{"compound": "a-SiO2 with F coverage of 4.1 nm⁻²", "system": "C atom (bonded to 3 H and O) of intact adsorbed Hf(MeCp)2Me(OMe), areal coverage of 0.69 per square nanometer", "method": "PBEsol ΔSCF on r2SCAN+rVV10 geometries", "remark": "not checked against measurements; one small patch, and a learned potential made the glass; the surface is metastable, as it has a lower form; partly dissociated, with a bond stretched by over 18%", "core-level C 1s binding-energy shift (relative to C bonded to 3 H and O in gaseous Hf(MeCp)2Me(OMe)) [eV]": 0.38}
{"compound": "β-Si3N4", "space_group": "P63/m", "system": "B on Si's site next to Si on N's site, on the N site with 3 Si neighbours at a mean 1.73 Å, net spin 1 μB at charge +1 and 0 μB at charge 0", "method": "DFT-r2SCAN", "remark": "the same atoms are lower as another defect; such barriers missed their lab check, and real ones can be far lower", "ΔE_b for e⁻ capture (Marcus), initial charge state +1 [eV]": 2.24, "ΔE_b for hole capture, q = 0 (classical, from potential energy curves along the configuration coordinate) [eV]": 0.03, "nonradiative hole capture barrier in the Marcus approximation, charge state 0 before capture [eV]": 0.01}
{"compound": "gamma-InSe", "space_group": "R3m", "system": "interstitial Fe", "method": "r2SCAN+rVV10 with HSE06 band edges", "remark": "a lower state may be missing; such peaks were too low in GaN", "free-to-bound emission peak (radiative electron capture, initial q = +2) [eV]": 0.66}
{"compound": "gaseous Ru(C2H5)Cl3", "method": "PW6B95-D3(BJ)//ωB97X-D3(BJ)", "remark": "a ground state's spin is unsure", "spin-splitting energy E(S = 1) − E(S = 0) [kJ mol⁻¹]": 2.0}